Relaxed structures from a DFT study of an ordered monolayer of the carboxylic acid C7H5F9O2 (R-COOH → RCOO* + ½ H2, R = 1H,1H,2H,2H-perfluorohexyl) on bare Ni(111)

They can include metastable forms, forms that only their symmetry keeps from distorting, and reference structures, such as a clean host or a free molecule. Many lattices were held, and may come from another functional. Learned potentials proposed many of the starting structures, and made any amorphous part.

A slab (7 C, 9 F, 4 H, 24 Ni and 2 O atoms, net moment 15.6 μB), relaxed in rev-vdW-DF2 with the first 12 atoms held:
46
Lattice="-1.2251 6.366 0 -4.9006 0 0 0 0 36" pbc="T T F"
Ni -4.901 1.415 1
Ni -2.45 1.415 1
Ni -3.675 3.537 1
Ni -1.225 3.537 1
Ni -4.901 5.659 1
Ni -2.45 5.659 1
Ni -3.675 0.707 3.001
Ni -1.225 0.707 3.001
Ni -4.901 2.829 3.001
Ni -2.45 2.829 3.001
Ni -3.675 4.951 3.001
Ni -1.225 4.951 3.001
Ni -3.673 2.116 4.994
Ni -1.225 2.134 5.028
Ni -4.908 4.231 5.017
Ni -2.442 4.247 5.049
Ni -3.662 6.352 5.027
Ni -1.235 6.355 5.02
Ni -4.89 1.405 6.985
Ni -2.46 1.408 6.988
Ni -3.678 3.514 6.979
Ni -4.892 5.66 6.967
Ni -1.217 3.514 7.136
Ni -2.46 5.665 7.157
O -1.134 3.665 9.059
O -2.324 5.597 9.098
C -1.644 4.671 9.662
H -3.823 0.197 10.891
C -1.392 4.779 11.15
H -0.579 0.538 11.449
H -5.525 4.039 11.419
C -5.863 6.203 11.543
H -2.318 4.507 11.685
F -2.642 1.684 12.82
C -5.353 6.208 12.97
F -4.215 5.419 13.059
F -4.773 2.121 13.243
C -3.748 1.254 13.519
F -1.387 5.659 13.818
F -1.828 3.115 14.971
C -3.447 1.329 15.053
F -2.485 0.409 15.355
F -3.908 3.657 15.426
C -2.957 2.714 15.593
F -4.583 1.025 15.746
F -2.7 2.586 16.914

A slab (7 C, 9 F, 4 H, 24 Ni and 2 O atoms, net moment 15.6 μB), relaxed in rev-vdW-DF2 with the first 12 atoms held:
46
Lattice="-1.2251 6.366 0 -4.9006 0 0 0 0 36" pbc="T T F"
Ni -4.901 1.415 1
Ni -2.45 1.415 1
Ni -3.675 3.537 1
Ni -1.225 3.537 1
Ni -4.901 5.659 1
Ni -2.45 5.659 1
Ni -3.675 0.707 3.001
Ni -1.225 0.707 3.001
Ni -4.901 2.829 3.001
Ni -2.45 2.829 3.001
Ni -3.675 4.951 3.001
Ni -1.225 4.951 3.001
Ni -3.673 2.125 5.03
Ni -1.224 2.113 4.991
Ni -4.888 4.231 5.016
Ni -2.457 4.242 5.034
Ni -1.227 6.347 5.029
Ni -3.66 6.351 5.035
Ni -1.217 3.505 6.949
Ni -4.905 1.401 6.987
Ni -2.448 1.401 6.994
Ni -4.897 5.656 6.988
Ni -3.694 3.513 7.126
Ni -2.441 5.66 7.152
O -3.477 3.495 9.054
O -2.168 5.347 9.051
C -2.601 4.266 9.582
H -0.912 3.519 10.534
H -3.021 1.937 10.806
C -1.928 3.82 10.859
H -1.797 4.686 11.522
C -2.639 2.653 11.55
F -0.686 1.303 11.727
H -3.495 3.008 12.142
F -4.131 6.244 12.417
C -1.693 1.909 12.466
C -2.392 0.797 13.305
F -1.075 2.781 13.342
F -1.724 5.766 13.685
F -3.424 1.383 13.987
C -1.524 0.025 14.346
F -3.99 4.33 14.348
F -1.011 0.907 15.249
C -3.484 5.281 15.166
F -4.483 5.798 15.91
F -2.586 4.698 15.992

A slab (7 C, 9 F, 4 H, 24 Ni and 2 O atoms, net moment 15.6 μB), relaxed in rev-vdW-DF2 with the first 12 atoms held:
46
Lattice="-1.2251 6.366 0 -4.9006 0 0 0 0 36" pbc="T T F"
Ni -4.901 1.415 1
Ni -2.45 1.415 1
Ni -3.675 3.537 1
Ni -1.225 3.537 1
Ni -4.901 5.659 1
Ni -2.45 5.659 1
Ni -3.675 0.707 3.001
Ni -1.225 0.707 3.001
Ni -4.901 2.829 3.001
Ni -2.45 2.829 3.001
Ni -3.675 4.951 3.001
Ni -1.225 4.951 3.001
Ni -3.667 2.113 5.017
Ni -1.237 2.107 5.022
Ni -2.453 4.241 4.996
Ni -4.901 4.253 5.032
Ni -6.12 6.352 5.014
Ni -3.685 6.365 5.049
Ni -4.907 1.417 6.954
Ni -3.673 3.528 6.989
Ni -1.225 3.525 6.985
Ni -2.449 5.634 6.982
Ni -2.434 1.415 7.135
Ni -4.909 5.631 7.144
O -2.633 1.398 9.066
O -5.091 5.861 9.06
C -3.425 0.558 9.617
H -5.034 1.192 10.765
C -3.991 0.886 10.981
H -2.872 2.752 10.988
H -5.282 6.332 11.579
C -3.247 2.01 11.71
F -5.197 3.342 11.98
H -2.384 1.618 12.269
F -2.937 4.746 12.647
C -4.165 2.725 12.676
F -4.753 1.825 13.544
C -3.453 3.82 13.526
F -5.333 5.231 13.926
F -2.423 3.216 14.194
F -1.836 0.274 14.615
C -4.315 4.585 14.578
C -3.571 5.676 15.416
F -4.837 3.694 15.466
F -2.574 5.139 16.149
F -4.465 6.248 16.255

A slab (7 C, 9 F, 4 H, 28 Ni and 2 O atoms, net moment 17.9 μB), relaxed in rev-vdW-DF2 with the first 14 atoms held:
50
Lattice="4.9006 4.244 0 -6.1257 2.122 0 0 0 36" pbc="T T F"
Ni -2.45 1.415 1
Ni 0 1.415 1
Ni -3.675 3.537 1
Ni -1.225 3.537 1
Ni 1.225 3.537 1
Ni 3.675 3.537 1
Ni 0 5.659 1
Ni -1.225 0.707 3.001
Ni -4.901 2.829 3.001
Ni -2.45 2.829 3.001
Ni 0 2.829 3.001
Ni 2.45 2.829 3.001
Ni -1.225 4.951 3.001
Ni 1.225 4.951 3.001
Ni 0.004 0.017 5.021
Ni -3.66 2.119 5.029
Ni -1.222 2.114 5.048
Ni 1.214 2.116 5.033
Ni -2.45 4.249 4.995
Ni -0.001 4.247 5
Ni 2.447 4.257 5.021
Ni 1.223 3.543 6.992
Ni 3.678 3.519 6.971
Ni -3.661 3.552 6.99
Ni -1.223 3.561 6.99
Ni -0.003 5.654 6.986
Ni -2.463 1.419 7.123
Ni 0.025 1.421 7.137
O -2.361 1.307 9.042
O -0.089 1.29 9.071
C -1.232 1.188 9.631
C -1.284 0.794 11.089
H 3.745 3.939 11.099
F -0.283 3.667 11.213
H -2.29 0.999 11.47
H 0.788 1.318 11.501
C -0.2 1.398 11.979
C -0.447 2.852 12.319
F -1.742 3.053 12.763
F 0.72 5.626 12.779
H -0.167 0.844 12.928
F 1.804 3.115 13.027
C 0.515 3.348 13.446
C 0.408 4.846 13.859
F -0.876 5.124 14.239
F 0.285 2.589 14.565
F -2.263 0.784 14.751
C 1.34 5.296 15.032
F -3.699 2.388 15.199
F 1.006 4.68 16.184

A slab (7 C, 9 F, 4 H, 28 Ni and 2 O atoms, net moment 18 μB), relaxed in rev-vdW-DF2 with the first 14 atoms held:
50
Lattice="4.9006 4.244 0 -6.1257 2.122 0 0 0 36" pbc="T T F"
Ni -2.45 1.415 1
Ni 0 1.415 1
Ni -3.675 3.537 1
Ni -1.225 3.537 1
Ni 1.225 3.537 1
Ni 3.675 3.537 1
Ni 0 5.659 1
Ni -1.225 0.707 3.001
Ni -4.901 2.829 3.001
Ni -2.45 2.829 3.001
Ni 0 2.829 3.001
Ni 2.45 2.829 3.001
Ni -1.225 4.951 3.001
Ni 1.225 4.951 3.001
Ni -6.117 2.123 5.026
Ni -3.684 2.122 5.026
Ni -1.229 2.128 5.006
Ni 1.229 2.129 5.01
Ni -2.429 4.237 5.035
Ni 2.44 4.234 5.034
Ni 0.002 4.255 5.037
Ni -2.439 1.429 6.992
Ni -0.009 1.404 6.975
Ni -3.655 3.564 6.995
Ni 3.662 3.554 7.009
Ni -1.227 3.55 7.07
Ni 1.233 3.548 7.068
Ni 0.009 5.73 7.116
O -0.028 3.396 8.758
O 0.039 5.628 9.096
C 0.003 4.446 9.531
C 0.029 4.146 11.005
F 4.137 4.331 11.134
H -0.787 3.439 11.218
H 0.959 3.576 11.184
H -4.312 1.942 11.512
C -0.001 5.359 11.934
C -1.389 5.884 12.239
F -1.948 1.95 12.692
F -2.227 4.862 12.656
H 0.445 5.081 12.899
F 0.747 1.578 13
C -0.123 0.584 13.384
C -1.472 1.258 13.773
F 2.517 4.539 14.11
F -5.743 2.107 14.509
F -0.502 3.242 14.74
C -1.412 2.266 14.969
F -2.632 2.836 15.105
F -1.098 1.637 16.119

A slab (7 C, 9 F, 4 H, 28 Ni and 2 O atoms, net moment 18 μB), relaxed in rev-vdW-DF2 with the first 14 atoms held:
50
Lattice="4.9006 4.244 0 -6.1257 2.122 0 0 0 36" pbc="T T F"
Ni -2.45 1.415 1
Ni 0 1.415 1
Ni -3.675 3.537 1
Ni -1.225 3.537 1
Ni 1.225 3.537 1
Ni 3.675 3.537 1
Ni 0 5.659 1
Ni -1.225 0.707 3.001
Ni -4.901 2.829 3.001
Ni -2.45 2.829 3.001
Ni 0 2.829 3.001
Ni 2.45 2.829 3.001
Ni -1.225 4.951 3.001
Ni 1.225 4.951 3.001
Ni 0.001 0.003 4.997
Ni -3.664 2.117 5.029
Ni -1.236 2.129 5.046
Ni 1.232 2.124 4.997
Ni -2.436 4.244 5.033
Ni -0.011 4.237 5.03
Ni 2.45 4.262 5.036
Ni 0.021 1.405 6.975
Ni -3.687 3.549 6.996
Ni 1.232 3.527 6.991
Ni 3.678 3.544 6.998
Ni -0.009 5.673 6.991
Ni -1.218 3.554 7.145
Ni -2.468 1.408 7.151
O -2.354 1.474 9.09
O -1.081 3.354 9.065
C -1.603 2.344 9.649
C -1.239 2.114 11.101
H -0.816 1.096 11.154
F -3.45 4.172 11.281
H -0.455 2.824 11.385
H -3.283 1.615 11.695
C -2.417 2.173 12.084
C -2.858 3.59 12.387
F -1.777 4.387 12.725
H -2.115 1.708 13.033
F 1.191 3.583 12.952
F -4.98 2.929 13.221
C -3.871 3.66 13.575
C 1.782 2.958 14.016
F 2.862 3.697 14.411
F -3.294 3.062 14.665
F -0.366 2.301 14.893
C 0.754 3 15.194
F 0.407 4.29 15.409
F 1.29 2.5 16.326

A slab (28 Ni atoms, net moment 17.9 μB), relaxed in rev-vdW-DF2 with the first 14 atoms held:
28
Lattice="4.9006 4.244 0 -6.1257 2.122 0 0 0 36" pbc="T T F"
Ni -2.45 1.415 1
Ni 0 1.415 1
Ni -3.675 3.537 1
Ni -1.225 3.537 1
Ni 1.225 3.537 1
Ni 3.675 3.537 1
Ni 0 5.659 1
Ni -1.225 0.707 3.001
Ni -4.901 2.829 3.001
Ni -2.45 2.829 3.001
Ni 0 2.829 3.001
Ni 2.45 2.829 3.001
Ni -1.225 4.951 3.001
Ni 1.225 4.951 3.001
Ni -0.002 0.003 5.019
Ni -3.677 2.126 5.018
Ni -1.225 2.126 5.02
Ni 1.227 2.126 5.021
Ni -2.451 4.248 5.019
Ni 0.001 4.248 5.018
Ni 2.451 4.248 5.02
Ni -2.448 1.419 7.018
Ni -0.001 1.419 7.018
Ni -3.675 3.543 7.023
Ni -1.225 3.541 7.022
Ni 1.226 3.542 7.023
Ni 3.676 3.541 7.025
Ni 0 5.663 7.022

A slab (7 C, 9 F, 4 H, 32 Ni and 2 O atoms, net moment 20.7 μB), relaxed in rev-vdW-DF2 with the first 16 atoms held:
54
Lattice="-7.3508 4.244 0 -2.4503 -4.244 0 0 0 36" pbc="T T F"
Ni -2.45 -2.829 1
Ni -6.126 -0.707 1
Ni -3.675 -0.707 1
Ni -1.225 -0.707 1
Ni -7.351 1.415 1
Ni -4.901 1.415 1
Ni -2.45 1.415 1
Ni -6.126 3.537 1
Ni -4.901 -1.415 3.001
Ni -2.45 -1.415 3.001
Ni -8.576 0.707 3.001
Ni -6.126 0.707 3.001
Ni -3.675 0.707 3.001
Ni -1.225 0.707 3.001
Ni -7.351 2.829 3.001
Ni -4.901 2.829 3.001
Ni -2.452 -4.229 5.028
Ni -6.121 -2.123 5.008
Ni -1.234 -2.129 5.021
Ni -7.345 -0.002 5.006
Ni -4.883 -0.011 5.046
Ni -2.457 -0.001 5.018
Ni -6.126 2.121 5.005
Ni -3.665 -2.118 5.055
Ni -4.919 -2.817 6.991
Ni -6.141 -0.704 7.015
Ni -1.207 -0.711 6.956
Ni -7.337 1.409 6.999
Ni -4.915 1.43 7.009
Ni -6.114 3.524 7.002
Ni -2.447 -2.854 7.136
Ni -3.691 -0.687 7.143
O -3.283 -0.604 9.035
O -2.388 -2.688 9.067
C -2.617 -1.542 9.594
H -7.338 3.214 10.028
H -7.717 1.564 10.594
C -7.827 2.633 10.831
C -1.967 -1.249 10.927
F -7.439 -1.053 11.082
H -2.114 -0.187 11.16
H -2.453 -1.852 11.71
F -5.565 1.134 11.686
C -5.602 2.452 12.066
C -7.093 2.917 12.12
F -5.119 -1.873 12.179
F -9.536 0.035 12.393
F -7.716 2.31 13.185
C -5.773 -2.267 13.302
F -3.378 0.626 13.313
C -4.764 2.59 13.376
F -7.091 -0.333 13.681
F -5.066 -1.857 14.375
F -5.398 1.959 14.406

A slab (7 C, 9 F, 4 H, 32 Ni and 2 O atoms, net moment 20.9 μB), relaxed in rev-vdW-DF2 with the first 16 atoms held:
54
Lattice="-2.4503 8.488 0 -4.9006 0 0 0 0 36" pbc="T T F"
Ni -4.901 1.415 1
Ni -2.45 1.415 1
Ni -3.675 3.537 1
Ni -1.225 3.537 1
Ni -4.901 5.659 1
Ni -2.45 5.659 1
Ni -6.126 7.781 1
Ni -3.675 7.781 1
Ni -3.675 0.707 3.001
Ni -1.225 0.707 3.001
Ni -4.901 2.829 3.001
Ni -2.45 2.829 3.001
Ni -6.126 4.951 3.001
Ni -3.675 4.951 3.001
Ni -4.901 7.073 3.001
Ni -2.45 7.073 3.001
Ni -4.899 0.018 5.042
Ni -2.45 0.002 4.999
Ni -3.681 2.128 5.036
Ni -1.213 2.12 5.021
Ni -4.884 4.238 5.031
Ni -2.451 4.236 5.026
Ni -6.123 6.365 5.007
Ni -3.672 6.367 5.005
Ni -2.445 1.389 6.956
Ni -1.221 3.553 6.983
Ni -4.903 5.672 7.008
Ni -2.444 5.68 6.999
Ni -6.12 7.767 7.008
Ni -3.684 7.764 7.005
Ni -4.921 1.4 7.145
Ni -3.666 3.558 7.115
O -3.389 3.283 9.002
O -4.757 1.474 9.094
C -3.885 2.261 9.592
F -6.467 7.42 10.179
H -2.222 1.842 10.798
C -3.306 1.97 10.958
F -4.478 7.954 10.995
F -4.672 5.245 11.243
F -1.958 4.917 11.334
C -5.828 7.907 11.298
H -3.403 2.884 11.561
H -4.989 0.76 11.654
C -3.892 0.787 11.724
C -5.778 5.363 12.033
C -6.011 6.853 12.43
H -3.631 0.903 12.789
F -5.734 3.12 12.851
F -2.389 6.955 12.914
C -5.579 4.41 13.261
F -5.149 7.165 13.457
F -4.338 4.534 13.777
F -1.584 4.654 14.231

A slab (7 C, 9 F, 4 H, 32 Ni and 2 O atoms, net moment 20.9 μB), relaxed in rev-vdW-DF2 with the first 16 atoms held:
54
Lattice="-2.4503 8.488 0 -4.9006 0 0 0 0 36" pbc="T T F"
Ni -4.901 1.415 1
Ni -2.45 1.415 1
Ni -3.675 3.537 1
Ni -1.225 3.537 1
Ni -4.901 5.659 1
Ni -2.45 5.659 1
Ni -6.126 7.781 1
Ni -3.675 7.781 1
Ni -3.675 0.707 3.001
Ni -1.225 0.707 3.001
Ni -4.901 2.829 3.001
Ni -2.45 2.829 3.001
Ni -6.126 4.951 3.001
Ni -3.675 4.951 3.001
Ni -4.901 7.073 3.001
Ni -2.45 7.073 3.001
Ni -2.448 0 5.006
Ni -3.678 2.124 5
Ni -1.225 2.14 5.039
Ni -2.443 4.242 5.019
Ni -4.91 4.25 5.039
Ni -6.111 6.359 5.032
Ni -3.681 6.357 5.03
Ni -2.45 8.486 5.008
Ni -4.9 1.401 7.009
Ni -2.464 1.396 7.004
Ni -3.679 3.512 6.961
Ni -2.451 5.674 6.982
Ni -6.131 7.793 7.009
Ni -3.673 7.8 7.002
Ni -1.254 3.52 7.134
Ni -4.893 5.677 7.133
O -4.69 5.406 9.038
O -1.177 3.609 9.079
C -5.246 4.411 9.618
F -0.735 1.101 10.28
H -3.714 4.043 11.006
C -4.81 4.165 11.045
F -3.626 1.63 11.054
F -6.37 7.412 11.3
C -4.973 1.611 11.375
F -3.655 7.141 11.519
H -4.979 5.091 11.612
H -1.656 3.001 11.658
C -5.464 2.995 11.778
C -2.526 7.57 12.148
C -0.254 0.584 12.532
H -5.251 3.11 12.854
F -1.518 0.729 13.045
F -2.445 5.337 12.986
C -2.281 6.632 13.378
F -4.262 0.892 13.531
F -5.925 6.764 13.85
F -3.155 6.886 14.374

A slab (32 Ni atoms, net moment 20.5 μB), relaxed in rev-vdW-DF2 with the first 16 atoms held:
32
Lattice="-7.3508 4.244 0 -2.4503 -4.244 0 0 0 36" pbc="T T F"
Ni -2.45 -2.829 1
Ni -6.126 -0.707 1
Ni -3.675 -0.707 1
Ni -1.225 -0.707 1
Ni -7.351 1.415 1
Ni -4.901 1.415 1
Ni -2.45 1.415 1
Ni -6.126 3.537 1
Ni -4.901 -1.415 3.001
Ni -2.45 -1.415 3.001
Ni -8.576 0.707 3.001
Ni -6.126 0.707 3.001
Ni -3.675 0.707 3.001
Ni -1.225 0.707 3.001
Ni -7.351 2.829 3.001
Ni -4.901 2.829 3.001
Ni -3.672 -2.125 5.021
Ni -7.348 -0.003 5.018
Ni -4.898 -0.002 5.022
Ni -2.447 -0.004 5.02
Ni -8.572 2.12 5.02
Ni -6.122 2.12 5.021
Ni -3.673 2.119 5.019
Ni -7.347 4.24 5.022
Ni -2.448 -2.829 7.021
Ni -6.123 -0.71 7.022
Ni -3.672 -0.71 7.021
Ni -1.223 -0.71 7.025
Ni -7.35 1.413 7.022
Ni -4.897 1.412 7.025
Ni -2.446 1.411 7.022
Ni -6.125 3.535 7.025
